Calculated properties

a-In-Ga-O (cation ratio In:Ga = 3:1), hydroxyl's H at an O vacancy holding two H (charge +2) by r2SCAN meta-GGA (remark: such values missed their lab check, which had only other elements; a learned potential made the glass; some sites include a lasting rearrangement of the glass) → avg. absolute ²H QCC (C_Q, 4 sites) 0.241 MHz, minimum magnitude of the ²H quadrupolar coupling constant C_Q over 4 sites 0.202 MHz, max abs(C_Q) for ²H over 4 sites 0.288 MHz, 1σ width of the distribution of ²H quadrupolar coupling (C_Q) magnitudes over 4 sites 0.039 MHz
amorphous Si3N4 with 4.3 NH2 and 4.3 NH per nm², H2O adsorbed on a full inhibitor layer of CF3COOH (bound by CF3COOH + NH2* → C2O2F3* + NH3; 3.4 per nm²), 1.16 nm² cell by transition-state theory on optB88-vdW//r2SCAN+rVV10 (remark: r2SCAN+rVV10 missed its lab check on layers' densities and losses; one patch of a glass that a learned potential made; the slab has a lower form) → Arrhenius E_des for intact molecular desorption at 250 °C 0.53 eV, log10 of the molecular desorption rate constant in s⁻¹ at 150 °C 8.9, log10 of the molecular desorption rate constant in s⁻¹ at 250 °C 10.1, log10 of the molecular desorption rate constant in s⁻¹ at 350 °C 10.9, log10 of the molecular desorption rate constant in s⁻¹ at 450 °C 11.5
HCN* dissociation to CN* + H* on the CoSi2(110) surface exposing both Co and Si by r2SCAN+rVV10//rev-vdW-DF2 (remark: not checked against measurements) → energy change of the surface reaction, each species adsorbed on its own 0.22 eV
Si(100)-(2×1), with one OH and one H on each dimer, and every OH on the same side of the row, In atom (bonded to 3 C, and to O of the surface) of intact adsorbed InMe3, coverage 0.85 per nm² by r2SCAN on r2SCAN+rVV10 geometries → initial-state Bader charge of In (no core hole) 1.26 e, QTAIM charge of In in the presence of the core hole, including the hole's charge 1.63 e, adsorbate Bader electron gain in the core-hole state (overstates charge transfer) 0.11
dissociation of CH3C(CH3)CH3* into CH3C(CH2)CH3* and H* on N-terminated ε-TaN(10-11) by rev-vdW-DF2 (remark: not checked against measurements) → energy change of the surface reaction, each species adsorbed on its own -1.21 eV
C2H5* dissociation to C2H4* + H* at the (321) surface of molybdenum by RPBE//rev-vdW-DF2 → ETS − EIS, with the adsorbed reactant as initial state 0.21 eV
isolated neutral Hg–Pb diatomic system, lowest-energy electronic solution found, vs. two non-interacting atoms by scalar-relativistic ωB97M-V (remark: not checked against measurements) → pair potential V(r) at r = 1 Å 416.4 eV, pair potential V(r) at r = 1.1 Å 269.2 eV
hydroxyl-covered (0001) face of alpha-Al2O3 bearing 15.3 bridged OH groups per square nanometre, O atom (in a molecule with no bond to the surface; bonded to H and C; donating an H bond to O) of intact adsorbed HCOOH, at a coverage of 0.73/nm² by PBEsol ΔSCF on r2SCAN+rVV10 geometries (remark: not checked against measurements) → XPS chemical shift of O 1s vs. O bonded to H and C in the free HCOOH molecule -2.99 eV
gaseous GaBr3(OMe2), name: tribromo(dimethyl ether)gallium by ωB97M-V//ωB97X-D3(BJ) → Br 4p character of the excess-electron orbital in the fragmented anion 40 %, Ga 4s character of the excess-electron orbital in the fragmented anion 34 %, Ga 4p character of the excess-electron orbital in the fragmented anion 21 %, excess-electron MO character beyond the occupied free-atom AO shells in the dissociated anion 5 %, rms radius of the added electron's orbital after fragmentation of the anion 2.2 Å
GaN (gallium nitride) (#186), lattice Ga atom given an initial recoil energy, wurtzite lattice, 4 N nearest neighbours, simulation cell of 192 atoms at 0 K, initial velocity roughly 3° from directly away from one bonded neighbour, 67° from directly towards a bonded neighbour and at 72° to c, along a line passing 1.3 Å from the Ga atom 4.3 Å in front by r2SCAN molecular dynamics (remark: not checked against measurements) → displacement threshold Td for residual damage of any type 23.7 eV, threshold displacement energy for Frenkel pair formation (not necessarily involving the struck atom) 23.7 eV
H-saturated Ge(100)-2×1 (two H per dimer, one on each Ge), band of the rock of CH3 bonded to N (mixed with the antisymmetric deformation of CH3 bonded to N; the highest in wavenumber of 3 such; 3 modes per cell) at the reacting site after the step Ge-H* + Hf(NMe2)4 → Ge-Hf(NMe2)3* + HNMe2, slab model with a cell area of 1.3 nm² by r2SCAN+rVV10 (remark: not checked against measurements; this method's intensities are noisy on Si and Ge, and weak ones by twofold or more; the product may have lower forms) → absolute IR intensity A per cell (E-field perpendicular to the surface) 16 km/mol
bare (111) face of copper, bis(ethylcyclopentadienyl)ruthenium adsorbed on a full inhibitor layer of trichloro(propyl)silane (bound by Si(nPr)Cl3 → SiC3H7Cl2* + Cl*; 2.0 per nm²), less one molecule per cell,, 1.48 nm² periodic slab model by r2SCAN+rVV10 (remark: not checked against measurements) → ΔE_ads for the molecularly adsorbed state (negative = stable) -1.28 eV
polar orthorhombic (Pca21) Hf0.5Zr0.5O2 with Gd on 12.5% of the cation sites, Ti on 6.25% of the cation sites and compensating vacancies on 3.12% of the O sites, stress-free, one quasi-random Hf13Zr13Gd4Ti2O62 cell by r2SCAN+rVV10 (remark: the polar phase is strongly distorted) → mean static dielectric constant at fixed strain 24.7, εaa(0) at fixed strain, a being the long axis 21.4, constant-strain static dielectric constant, b-axis component 25.5, εcc(0) at fixed strain, c being the polar axis 27.1
monoclinic (P21/c) ZrO2 with Sc on 6.25% of the cation sites and Nb on 6.25% of the cation sites, stress-free, one quasi-random Zr28Sc2Nb2O64 cell by r2SCAN+rVV10 → mean qB(Sc) 2.13 e, mean qB(Zr) 2.68 e, mean qB(Nb) 2.88 e, mean qB(O) -1.33 e
adsorbate-free W (110) facet, Al atom (in AlCl; bonded to Cl, and to 4 W of the surface) of reacted AlCl3 (split into AlCl (on W) and 2 × Cl (on W)), at a coverage of 0.88/nm² by RPBE ΔSCF on r2SCAN+rVV10 geometries (remark: its lab check passed, but had no case like this; its calibration, in a metal, may not carry over; other products may be lower) → EB(Al 2p3/2) (EF = 0, calibrated to one experimental line) 72.52 eV
Pt5SiSb (P4/mmm), r2SCAN structure by GGA-PBEsol → vF (Fermi-surface average) 4.11 ×10⁵ m/s
gaseous BiCl2(OEt) by PBE0-D3(BJ) → r(Bi-Cl) between the central atom and the ligand 2.439 Å, r(Bi-O) between the central atom and the ligand 2.026 Å, IAO partial charge of the central Bi atom 1.26 e, q(Bi) of the central atom from Bader analysis 1.65 e
the gas-phase dissociation InFBr → InF + Br by B2GP-PLYP-D3(BJ)//ωB97X-D3(BJ) (remark: not checked against measurements) → 0 K bond dissociation energy 1.21 eV
pseudomorphic Pd on clean ZrN(100) by r2SCAN+rVV10 → epitaxial strain vs. relaxed fcc (100) of the film material (tension > 0) 17.7 %, εxx = εyy relative to bcc (100) at equal atomic volume (positive = tension) 4.8 %
clean Si(001)-2×1, reaction SiH3Cl(g) → SiH2Cl* + H* (dissociative adsorption) at neighbouring atoms of two dimers in one row (bare Ge and bare Ge), 2.36 nm² cell by transition-state theory on rev-vdW-DF2//r2SCAN+rVV10 (remark: r2SCAN+rVV10 missed its lab check on barriers; a state with two lone dangling bonds may have a lower, spin-polarized form) → log10 r (r in s⁻¹ per free site), from the gas phase at 1 Torr and 400 °C 0.2, log10 r (r in s⁻¹ per free site), from the gas phase at 1 Torr and 600 °C 0.6, log10 r (r in s⁻¹ per free site), from the gas phase at 1 Torr and 800 °C 0.9, log10 r (r in s⁻¹ per free site), from the gas phase at 1 Torr and 1000 °C 1.1, log10(k/s⁻¹) from the adsorbed state at 400 °C 8.1, log10(k/s⁻¹) from the adsorbed state at 600 °C 8.9
elementary step SiCl2CH3* + * → CH3* + SiCl2* on Co(0001) by harmonic transition-state theory on optB88-vdW//rev-vdW-DF2 (remark: the same calculation in rev-vdW-DF2 missed its lab check on barriers) → log10 kf(200 °C) in s⁻¹ 3.3, log10 kf(300 °C) in s⁻¹ 4.8, log10 kf(400 °C) in s⁻¹ 5.9, log10(k_rev/s⁻¹) at 300 °C, per site at unit coverages 7.0
B20 cobalt monosilicide by r2SCAN + spin-orbit coupling (remark: not checked against measurements) → total Fermi surface area, summed over both spins 2.66 Å⁻², vF (Fermi-surface average) 1.77 ×10⁵ m/s, DOS at EF 0.140 states/(eV atom)
corundum-type gallium oxide, Si_Ga by DD-RSH-CAM + a hydrogenic model with r2SCAN's band mass (remark: the host's gap may be too wide; this method missed its lab check) → (+/0) CTL above the VBM 5.89 eV, (+/0) CTL below the CBM 0.02 eV [expt.: Ga2O3 (β, C2/m): defect level below the conduction band 30 meV (for Si, shallow donor, temperature-dependent Hall effect), defect level below the conduction band 31 meV, or 0.031 eV (single crystal, for Si, donor, Si concentration 1.4e17 cm-3, temperature-dependent Hall effect)]
Ca-Hf co-doped wurtzite AlN with 16.7% Ca and 16.7% Hf on the cation sites, zero stress, one Al32Ca8Hf8N48 special quasirandom structure (SQS) by DFT-LDA → piezoelectrically stiffened longitudinal sound velocity along the c axis 7.17 km/s